First-principles data

Cd4Zn2SeS3Te2 (C2), -4.5% biaxial strain in the (001) plane by GGA-PBEsol => volume 25.1 Å³ per atom
Zn2Al (C2/m) by GGA-PBEsol (remark: without LO-TO splitting) => highest zone-center phonon frequency 278 cm⁻¹
Sc2AgF8 (C2/m) by r²SCAN => volume 12.6 Å³ per atom
MgSbS2I (C2/m) by r2SCAN+SOC => formation energy -0.91 eV per atom
ScAlN2 (R3m), at 6 GPa by GGA-PBEsol => volume 11.9 Å³ per atom
CdSiN2 (I-42d), at 10 GPa by GGA-PBEsol => calculated band gap 2.07 eV
Ag2CdGeSe2Te2 (Fmm2) by HSE12s => volume 29.5 Å³ per atom
HfPt2O6 (P-31m) by r²SCAN => lowest optical phonon at the zone centre (negative if imaginary) 156.9 cm⁻¹, mean electronic relative permittivity 6.997, long-wavelength refractive index (mean over directions) 2.645, birefringence (extraordinary less ordinary index) -0.308
ordered Cs1.5Na0.5Mo0.5W0.5O4 (P3m1), +1% biaxial strain in the (0001) plane, other dimensions held by r²SCAN => mean distance to the nearest neighbour 2.097 Å, shortest distance from Mo to its first shell of neighbours 1.754 Å, longest distance from Mo to its first shell of neighbours 1.780 Å
GeS2 (Fdd2), +1.5% shear strain between [001] and [010] by GGA-PBEsol (remark: without LO-TO splitting) => highest zone-center phonon frequency 428 cm⁻¹
Y2BiSbSe6 (Pm), on the lattice of Y2BiSbS6 by HSE06 => calculated smallest direct gap 1.248 eV
ordered W1.5Mo0.5Ru (Cmmm), on the lattice of Nb3MoRu2 by LDA => density of states within about 0.2 eV of the Fermi level 0.970 states/eV per atom